DFT results

* YCaSi2 (Pmmn, No. 59): DFT-r2SCAN net magnetic moment μ 0.0 μ_B/atom
* TcPt3B (P3m1): DFT-r2SCAN volume 13 Å^3/atom